Simulation summary

Sr₃Mg₇Ag₂ (R3̄m) was studied in DFT (r2SCAN), where its absorptive part of the interband relative permittivity at 3 eV equals 4.9 and its absorptive part of the interband relative permittivity at 5 eV equals 2.0. WGa₁₂Al₆ (R3̄) was studied in DFT (r2SCAN), where its absorptive part of the interband relative permittivity at 3 eV equals 22 and its absorptive part of the interband relative permittivity at 5 eV equals 5.5. Sr₂AuSn (P4/mmm) was studied in DFT (r2SCAN), where its absorptive part of the interband relative permittivity at 3 eV equals 6.9 and its absorptive part of the interband relative permittivity at 5 eV equals 3.6. Within DFT (r2SCAN), LaIrSi (P6₃/mmc) is found to have an absorptive part of the interband relative permittivity at 3 eV of 13 and an absorptive part of the interband relative permittivity at 5 eV of 6.5. Within DFT (r2SCAN), CaLaAuSn (F4̄3m) is found to have an absorptive part of the interband relative permittivity at 0.5 eV of 130, an absorptive part of the interband relative permittivity at 0.75 eV of 40, an absorptive part of the interband relative permittivity at 1 eV of 30, an absorptive part of the interband relative permittivity at 1.25 eV of 33, an absorptive part of the interband relative permittivity at 1.5 eV of 20 and an absorptive part of the interband relative permittivity at 2 eV of 19. Within DFT (r2SCAN), YCd2 (P6/mmm) is found to have an absorptive part of the interband relative permittivity at 3 eV of 11 and an absorptive part of the interband relative permittivity at 5 eV of 8.9. SrMgIr₂Si (P4/nmm) was studied in DFT (r2SCAN), where its absorptive part of the interband relative permittivity at 0.5 eV equals 36, its absorptive part of the interband relative permittivity at 0.75 eV equals 31, its absorptive part of the interband relative permittivity at 1 eV equals 26, its absorptive part of the interband relative permittivity at 1.25 eV equals 20, its absorptive part of the interband relative permittivity at 1.5 eV equals 19 and its absorptive part of the interband relative permittivity at 2 eV equals 20. Within DFT (r2SCAN), Mg₃Zr₄ (P6₃/m) is found to have an absorptive part of the interband relative permittivity at 0.5 eV of 67, an absorptive part of the interband relative permittivity at 0.75 eV of 63, an absorptive part of the interband relative permittivity at 1 eV of 49, an absorptive part of the interband relative permittivity at 1.25 eV of 39, an absorptive part of the interband relative permittivity at 1.5 eV of 28 and an absorptive part of the interband relative permittivity at 2 eV of 23. Within DFT (r2SCAN), Sr₂Ir₃PdGa₄ (P4̄m2) is found to have an absorptive part of the interband relative permittivity at 0.5 eV of 62, an absorptive part of the interband relative permittivity at 0.75 eV of 50, an absorptive part of the interband relative permittivity at 1 eV of 40, an absorptive part of the interband relative permittivity at 1.25 eV of 31, an absorptive part of the interband relative permittivity at 1.5 eV of 26 and an absorptive part of the interband relative permittivity at 2 eV of 21. EuZrSe3 (Pnma) was studied in DFT (r2SCAN), where its absorptive part of the interband relative permittivity at 3 eV equals 9.2 and its absorptive part of the interband relative permittivity at 5 eV equals 8.6. Within DFT (r2SCAN), CrMn₃ (P4̄m2) is found to have an absorptive part of the interband relative permittivity at 3 eV of 17 and an absorptive part of the interband relative permittivity at 5 eV of 8.6. AgAu₆Zn₂ (P6̄2m) was studied in DFT (r2SCAN), where its absorptive part of the interband relative permittivity at 0.5 eV equals 151, its absorptive part of the interband relative permittivity at 0.75 eV equals 80, its absorptive part of the interband relative permittivity at 1 eV equals 25, its absorptive part of the interband relative permittivity at 1.25 eV equals 13, its absorptive part of the interband relative permittivity at 1.5 eV equals 10 and its absorptive part of the interband relative permittivity at 2 eV equals 8.3. Within DFT (r2SCAN), SrCaNi4Sn2 (P-6m2) is found to have an absorptive part of the interband relative permittivity at 3 eV of 6.0 and an absorptive part of the interband relative permittivity at 5 eV of 4.4. Within DFT (r2SCAN), La4PtAu3 (Pmm2) is found to have an absorptive part of the interband relative permittivity at 3 eV of 7.4 and an absorptive part of the interband relative permittivity at 5 eV of 6.5. Sr2Pd5Sb2 (P4/mmm) was studied in DFT (r2SCAN), where its absorptive part of the interband relative permittivity at 0.5 eV equals 19, its absorptive part of the interband relative permittivity at 0.75 eV equals 19, its absorptive part of the interband relative permittivity at 1 eV equals 25, its absorptive part of the interband relative permittivity at 1.25 eV equals 13, its absorptive part of the interband relative permittivity at 1.5 eV equals 7.3 and its absorptive part of the interband relative permittivity at 2 eV equals 10. LaHoPdTe₃ (P2₁/m) was studied in r²SCAN+rVV10, where its absorptive part of the interband relative permittivity at 3 eV equals 12 and its absorptive part of the interband relative permittivity at 5 eV equals 9.3. Rh₄SiP (R3̄m) was studied in DFT (r2SCAN), where its absorptive part of the interband relative permittivity at 3 eV equals 6.6 and its absorptive part of the interband relative permittivity at 5 eV equals 10. Ti₂ZnGe₃ (Amm2) was studied in DFT (r2SCAN), where its absorptive part of the interband relative permittivity at 0.5 eV equals 54, its absorptive part of the interband relative permittivity at 0.75 eV equals 30, its absorptive part of the interband relative permittivity at 1 eV equals 25, its absorptive part of the interband relative permittivity at 1.25 eV equals 24, its absorptive part of the interband relative permittivity at 1.5 eV equals 24 and its absorptive part of the interband relative permittivity at 2 eV equals 24. NbNiIrGa (I4̄m2) was studied in DFT (r2SCAN), where its absorptive part of the interband relative permittivity at 3 eV equals 22 and its absorptive part of the interband relative permittivity at 5 eV equals 12. Sr3Rh2O7 (I4/mmm) was studied in DFT (r2SCAN), where its absorptive part of the interband relative permittivity at 3 eV equals 3.5 and its absorptive part of the interband relative permittivity at 5 eV equals 6.5. Sc4PdGa12 (Im-3m) was studied in DFT (r2SCAN), where its absorptive part of the interband relative permittivity at 3 eV equals 18 and its absorptive part of the interband relative permittivity at 5 eV equals 9.9. ScMg3Pt12 (P4/mmm) was studied in DFT (r2SCAN), where its absorptive part of the interband relative permittivity at 0.5 eV equals 44, its absorptive part of the interband relative permittivity at 0.75 eV equals 36, its absorptive part of the interband relative permittivity at 1 eV equals 35, its absorptive part of the interband relative permittivity at 1.25 eV equals 31, its absorptive part of the interband relative permittivity at 1.5 eV equals 28 and its absorptive part of the interband relative permittivity at 2 eV equals 24. B11 ZrAg (P4/nmm) was studied in DFT (r2SCAN), where its absorptive part of the interband relative permittivity at 3 eV equals 11 and its absorptive part of the interband relative permittivity at 5 eV equals 7.2. Zr₂TiAgN (P4/mmm) was studied in DFT (r2SCAN), where its absorptive part of the interband relative permittivity at 0.5 eV equals 27, its absorptive part of the interband relative permittivity at 0.75 eV equals 26, its absorptive part of the interband relative permittivity at 1 eV equals 25, its absorptive part of the interband relative permittivity at 1.25 eV equals 27, its absorptive part of the interband relative permittivity at 1.5 eV equals 26 and its absorptive part of the interband relative permittivity at 2 eV equals 20.